La2Te2S in Cmc21 | r2SCAN+rVV10 | average Bader charge of La 1.81 e | average Bader charge of Te -1.18 e | average Bader charge of S -1.26 e
Sn4SiSe6 in Cc | r2SCAN+rVV10 | average Bader charge of Sn 0.91 e | average Bader charge of Si 2.21 e | average Bader charge of Se -0.97 e
SrGa2 intermetallic in Imma | r2SCAN meta-GGA | average Bader charge of Sr 1.30 e | average Bader charge of Ga -0.65 e
VPd6Tl intermetallic in P4/mmm | r2SCAN meta-GGA | average Bader charge of V 1.31 e | average Bader charge of Pd -0.29 e | average Bader charge of Tl 0.43 e
YbAlPO in Pmc21 | r2SCAN meta-GGA | average Bader charge of Yb 1.53 e | average Bader charge of Al 2.37 e | average Bader charge of P -2.18 e | average Bader charge of O -1.72 e
rubidium mercury chloride Rb2HgCl4 in P21/m | r2SCAN+rVV10 | average Bader charge of Rb 0.87 e | average Bader charge of Hg 0.82 e | average Bader charge of Cl -0.64 e
Rb2TaNiS4 in Fddd | r2SCAN+rVV10 | average Bader charge of Rb 0.83 e | average Bader charge of Ni 0.50 e | average Bader charge of Ta 1.93 e | average Bader charge of S -1.02 e
K3Tl2O4 in C2/c | r2SCAN meta-GGA | average Bader charge of K 0.82 e | average Bader charge of Tl 1.13 e | average Bader charge of O -1.18 e
AgCrTaS4 in Imma | r2SCAN meta-GGA | average Bader charge of Ag 0.48 e | average Bader charge of Cr 1.38 e | average Bader charge of Ta 2.07 e | average Bader charge of S -0.98 e
C8H5CuN7O2 in P-1 | r2SCAN+rVV10 | average Bader charge of Cu 1.22 e | average Bader charge of C 0.39 e | average Bader charge of O -1.23 e | average Bader charge of N -0.35 e | average Bader charge of H 0.11 e
CaNi3AgB in P6/mmm | r2SCAN meta-GGA | average Bader charge of Ca 1.37 e | average Bader charge of Ni -0.22 e | average Bader charge of Ag -0.42 e | average Bader charge of B -0.29 e
Sr3Rh7Zn2 intermetallic in R-3m | r2SCAN meta-GGA | average Bader charge of Sr 1.32 e | average Bader charge of Rh -0.63 e | average Bader charge of Zn 0.24 e
Y3Sc3CoIn2 intermetallic in P-62m | r2SCAN meta-GGA | average Bader charge of Y 1.37 e | average Bader charge of Sc 1.21 e | average Bader charge of Co -3.25 e | average Bader charge of In -2.25 e
Sc2PdCuAl4 in Amm2 | r2SCAN meta-GGA | average Bader charge of Sc 1.51 e | average Bader charge of Pd -3.44 e | average Bader charge of Cu -2.55 e | average Bader charge of Al 0.74 e
yttrium silver zinc fluoride YAgZnF6 in P-31c | r2SCAN meta-GGA | average Bader charge of Ag 0.82 e | average Bader charge of Y 2.39 e | average Bader charge of Zn 1.51 e | average Bader charge of F -0.79 e
yttrium cobalt indium carbide Y2Co2In2C in C2/m | r2SCAN meta-GGA | average Bader charge of Y 1.71 e | average Bader charge of Co -0.27 e | average Bader charge of In -0.69 e | average Bader charge of C -1.49 e
NiPd4Pt3 intermetallic in I4/mmm | r2SCAN meta-GGA | average Bader charge of Ni 0.46 e | average Bader charge of Pd 0.05 e | average Bader charge of Pt -0.22 e
CuInZrS3 in Cmcm | r2SCAN meta-GGA | average Bader charge of Cu 0.45 e | average Bader charge of In 0.78 e | average Bader charge of Zr 2.13 e | average Bader charge of S -1.12 e
PbSc2(SeO3)4 in P1 | r2SCAN meta-GGA | average Bader charge of Pb 1.53 e | average Bader charge of Sc 2.17 e | average Bader charge of Se 2.09 e | average Bader charge of O -1.19 e
SrAg5Sn2 intermetallic in Immm | r2SCAN meta-GGA | average Bader charge of Sr 1.43 e | average Bader charge of Ag -0.27 e | average Bader charge of Sn -0.04 e
Ba2Mg5In5 intermetallic in Pmmm | r2SCAN meta-GGA | average Bader charge of Ba 1.16 e | average Bader charge of Mg 1.12 e | average Bader charge of In -1.59 e
Rh2GeBi in Pmc21 | r2SCAN meta-GGA | average Bader charge of Rh -0.43 e | average Bader charge of Ge 0.38 e | average Bader charge of Bi 0.49 e
Li2YInS4 in P2/m | r2SCAN meta-GGA | average Bader charge of Li 0.91 e | average Bader charge of Y 2.03 e | average Bader charge of In 1.45 e | average Bader charge of S -1.33 e
LiFeSe4O10 in Pnc2 | r2SCAN+U | average Bader charge of Li 0.92 e | average Bader charge of Fe 2.01 e | average Bader charge of Se 2.11 e | average Bader charge of O -1.14 e
strontium silver neptunium oxide Sr2AgNpO6 in C2/m | r2SCAN meta-GGA | average Bader charge of Ag 1.00 e | average Bader charge of Sr 1.64 e | average Bader charge of Np 2.73 e | average Bader charge of O -1.17 e
Zr3Rh2PtAl3 intermetallic in P-62m | r2SCAN meta-GGA | average Bader charge of Zr 1.62 e | average Bader charge of Rh -2.65 e | average Bader charge of Pt -3.58 e | average Bader charge of Al 1.34 e
double perovskite Ba2ScTaO6 | r2SCAN meta-GGA | average Bader charge of Ba 1.58 e | average Bader charge of Sc 2.11 e | average Bader charge of Ta 2.98 e | average Bader charge of O -1.37 e
C16H11N3 in P-1 | r2SCAN+rVV10 | average Bader charge of C 0.13 e | average Bader charge of H 0.08 e | average Bader charge of N -0.98 e
TiCu6Zn6 intermetallic in Immm | r2SCAN meta-GGA | average Bader charge of Ti 1.35 e | average Bader charge of Cu -0.27 e | average Bader charge of Zn 0.05 e
Ti5Si2Bi in I4/mcm | r2SCAN meta-GGA | average Bader charge of Ti 1.06 e | average Bader charge of Si -1.80 e | average Bader charge of Bi -1.70 e
CsCl-type BaS | r2SCAN+rVV10 | average Bader charge of Ba 1.44 e | average Bader charge of S -1.44 e
Y2NiRh intermetallic in P21/m | r2SCAN meta-GGA | average Bader charge of Y 1.56 e | average Bader charge of Ni -1.28 e | average Bader charge of Rh -1.85 e